* AgAs₃O₈ (space group C2/m): r2SCAN meta-GGA (remark: has imaginary modes) most imaginary phonon frequency -45 cm-1, highest phonon frequency 969 cm-1, highest longitudinal phonon frequency at gamma 969 cm-1
* Gd₂O₅Re (space group P4/n): r2SCAN meta-GGA rms displacement along one axis at 0 K (Gd) 0.031 Å, rms displacement along one axis at 0 K (Re) 0.026 Å, rms displacement along one axis at 0 K (O) 0.056 Å
* AlBiO₃ (space group Pcca), n-type conduction: r2SCAN + spin-orbit coupling Seebeck coefficient at 900 K (doping 1e+18 per cm³) -533 μV/K, Seebeck coefficient at 900 K (doping 1e+19 per cm³) -336 μV/K, Seebeck coefficient at 900 K (doping 1e+20 per cm³) -156 μV/K
* BrZr (space group R3̄m), valence-band holes: HSE06 + spin-orbit coupling Seebeck coefficient at 600 K (doping 1e+18 per cm³) 15 μV/K, Seebeck coefficient at 600 K (doping 1e+19 per cm³) 24 μV/K, Seebeck coefficient at 600 K (doping 1e+20 per cm³) 88 μV/K, Seebeck coefficient at 600 K (doping 1e+21 per cm³) 30 μV/K
* orthorhombic CoSe2 (space group Pnnm): r2SCAN meta-GGA (remark: without LO-TO splitting) top optical phonon 248 cm-1
* beta-B₄BaO₇: r2SCAN meta-GGA strongest infrared line 757 cm-1, strongest infrared line's intensity 1798 km/mol, total infrared intensity 12546 km/mol, highest polar longitudinal frequency 1348 cm-1
* As₂Sr₂Zn (space group Cmc2₁), at T = 300 K: r2SCAN+rVV10 lattice thermal conductivity (a) 2.2 W/(m K), lattice thermal conductivity (b) 0.90 W/(m K), lattice thermal conductivity (c) 1.5 W/(m K)
* GeLi₄O₄ (space group Cmcm): HSE06 hybrid DFT electronic permittivity 2.73, refractive index 1.65, birefringence 0.034, reflectance below the gap 0.061, electronic polarisability 7.48 Å³ per formula unit
* P2Te2O9 (space group Cc): r2SCAN meta-GGA static permittivity 15.1
* Cl₄STl₆ (space group P4/mnc): r2SCAN+rVV10 vibrational free energy (50 K) 12 meV/atom, vibrational free energy (100 K) 1 meV/atom, vibrational free energy (200 K) -37 meV/atom, vibrational free energy (298 K) -87 meV/atom, vibrational free energy (600 K) -285 meV/atom, vibrational free energy (1000 K) -608 meV/atom
* Cd₂P₃SbSn₂ (space group C2): r2SCAN + spin-orbit coupling (remark: The undoped crystal's own electrons and holes change the coefficient by 10 μV/K or more up to 10¹⁸ per cm³ at 600 K and up to 10¹⁹ at 900 K, and the second set's often at heavier doping and lower temperature too. Those values, of which some even have their sign reversed, hang on the gap, and on giving electrons and holes the same relaxation time. r2SCAN usually makes a gap too narrow. HSE06 gives these bands a gap of 0.79 eV) undoped Seebeck coefficient (third, 300 K) -583 μV/K, undoped Seebeck coefficient (third, 600 K) -280 μV/K, undoped Seebeck coefficient (third, 900 K) -177 μV/K
* NaInSi2O6 (space group C2/c), holes: HSE06 + spin-orbit coupling Seebeck coefficient at 900 K (doping 1e+18 per cm³) 800 μV/K, Seebeck coefficient at 900 K (doping 1e+19 per cm³) 602 μV/K, Seebeck coefficient at 900 K (doping 1e+20 per cm³) 404 μV/K, Seebeck coefficient at 900 K (doping 1e+21 per cm³) 208 μV/K
* CaHPO3·H2O (space group P21/c): r2SCAN and r2SCAN+rVV10 static permittivity 6.2
* MgO₆TeZn₂ (space group C2/c), at T = 300 K: r2SCAN meta-GGA frequency below which heat is carried in 100 nm grains (50%) 73 cm-1, frequency below which heat is carried in 100 nm grains (90%) 195 cm-1
* Ba₃MnNb₂O₉ (space group P3̄m1): HSE06 hybrid DFT electronic permittivity 4.49, refractive index 2.12, birefringence 0.025, reflectance below the gap 0.129, electronic polarisability 27.1 Å³ per formula unit
* LaNOSr (space group R3m), at T = 600 K: r2SCAN meta-GGA frequency below which heat is carried (50%) 75 cm-1, frequency below which heat is carried (90%) 178 cm-1